Calculated properties

Within rVV10, the neutral hydrogen self-interstitial in monoclinic Br1 H1 Pb1 Se1 [C2/m, No. 12] (supercell size: 24 atoms, reference: pure elements) is found to have a formation energy of 0.90 eV.

Neutral hydrogen at an interstitial site in cubic Ca6 Se8 Zr1 [Fm$\bar{3}$m, No. 225] (supercell size: 30 atoms, reference: pure elements) was studied in PBEsol, where its formation energy equals 1.52 eV.

A neutral Al vacancy (next to 4 P) in In5Al2N2P5 [Imm2] (28-atom cell, from the pure elements) was studied in LDA (remark: doubtful: it includes the strain energy of another functional's geometry), where its formation energy equals 4.53 eV.

Within HSE06, a neutral arsenic monovacancy (site 1 of 2) in monoclinic As6 Sc5 Ti1 [C2/m, No. 12] (supercell size: 36 atoms, reference: pure elements) (remark: doubtful: it includes the strain energy of another functional's geometry) is found to have a formation energy of 3.49 eV.

Within LDA, a neutral carbon-on-germanium antisite defect (next to 2 C) in orthorhombic ordered Ge$_{0.4}$Si$_{0.6}$C [Imm2, No. 44] (supercell size: 50 atoms, reference: pure elements) (remark: doubtful: it includes the strain energy of another functional's geometry) is found to have a formation energy of 0.53 eV.

A neutral gallium monovacancy (next to 1 N) in monoclinic Al1 Ga5 N3 P3 [Cm, No. 8] (supercell size: 36 atoms, reference: pure elements) was studied in r2SCAN+rVV10, where its formation energy equals 3.57 eV.

Within r2SCAN+rVV10, a neutral silver-on-chromium antisite defect in cubic Ag1 Cl6 Cr1 Rb2 [Fm$\bar{3}$m, No. 225] (supercell size: 40 atoms, reference: pure elements) (remark: doubtful) is found to have a formation energy of 3.99 eV.

Neutral hydrogen at an interstitial site in rhombohedral Mg1 O6 W1 Zn2 [R3, No. 146] (supercell size: 40 atoms, reference: pure elements) was studied in HSE06 (remark: doubtful: it includes the strain energy of another functional's geometry), where its formation energy equals 0.69 eV.

A neutral tellurium monovacancy (site 1 of 3) in trigonal Cd5 Se3 Te3 Zn1 [P3m1, No. 156] (supercell size: 36 atoms, reference: pure elements) was studied in r2SCAN+D3(BJ), where its formation energy equals 2.50 eV.

A neutral hafnium-on-iridium antisite defect (site 2 of 4) in tetragonal Hf1 Ir9 Sc2 [P4/mmm, No. 123] (supercell size: 24 atoms, reference: pure elements) was studied in PBEsol, where its formation energy equals -0.70 eV.

A neutral lead monovacancy (site 1 of 2) in orthorhombic Pb4 Sn1 Te5 [Immm, No. 71] (supercell size: 30 atoms, reference: pure elements) was studied in HSE06 (remark: doubtful: it includes the strain energy of another functional's geometry), where its formation energy equals 1.96 eV.

A neutral indium monovacancy (next to 3 Ag, 3 Au and 6 In) in monoclinic Ag4 Au5 In3 [Cm, No. 8] (supercell size: 36 atoms, reference: pure elements) was studied in r2SCAN+SOC (remark: doubtful: it includes the strain energy of another functional's geometry), where its formation energy equals 0.64 eV.

Within r²SCAN, a neutral Al interstitial in Nb4AlC2As [P-6m2] (32-atom cell, from the pure elements) is found to have a formation energy of 0.85 eV.

Within HSE06, a neutral gold-on-platinum antisite defect in hexagonal Au1 Pt1 [P6$_{3}$/mmc, No. 194] (platinum-rich, 48 atoms/cell) (remark: doubtful: it includes the strain energy of another functional's geometry) is found to have a formation energy of -0.06 eV.

Within PBEsol, a neutral Cu interstitial in Si11C [P-4m2] (48-atom cell, Si-rich) is found to have a formation energy of 1.29 eV.

A neutral Al vacancy (next to 4 Al and 10 Mo) in Mo4Al3 [I4/mmm] (35-atom cell, Al-rich) was studied in r²SCAN, where its formation energy equals 3.43 eV.

A neutral palladium monovacancy in rhombohedral In3 Mg1 Pd3 [R$\bar{3}$m, No. 166] (supercell size: 28 atoms, reference: pure elements) was studied in PBEsol, where its formation energy equals 1.11 eV.

A neutral Ir vacancy (site 3 of 3) in MoIr5Al4 [P4/mmm] (40-atom cell, from the pure elements) was studied in PET-OMat-S (machine-learned potential), where its formation energy equals 1.59 eV.

Within PET-OMat-S (machine-learned potential), a neutral zinc-on-tellurium antisite defect (site 3 of 3) in tetragonal ordered Cd$_{0.6}$Zn$_{0.4}$Te [I$\bar{4}$m2, No. 119] (supercell size: 30 atoms, reference: pure elements) is found to have a formation energy of 2.85 eV.

Within r²SCAN, a neutral nitrogen monovacancy in tetragonal In5 N2 P2 Sb1 [I$\bar{4}$m2, No. 119] (supercell size: 30 atoms, reference: pure elements) is found to have a formation energy of 0.05 eV.

Within PET-MAD-S 1.6 (machine-learned potential), a neutral Au vacancy in AuGa2Se4 [P-42m] (28-atom cell, from the pure elements) is found to have a formation energy of -0.15 eV.

Within MACE-MPA-0 (machine-learned potential), a neutral sulfur monovacancy (next to 1 Cr and 2 In) in a sheet of Cr1 In1 S3 (supercell size: 20 atoms, reference: pure elements) is found to have a formation energy of 1.59 eV.

Within PBEsol, a neutral indium monovacancy (site 1 of 5) in monoclinic As3 Ga1 In5 Sb3 [Cm, No. 8] (supercell size: 36 atoms, reference: pure elements) (remark: doubtful) is found to have a formation energy of 2.09 eV.

A neutral B vacancy in Sc2HfB6 [P6/mmm] (27-atom cell, from the pure elements) was studied in mBEEF (remark: doubtful: it includes the strain energy of another functional's geometry), where its formation energy equals 3.81 eV.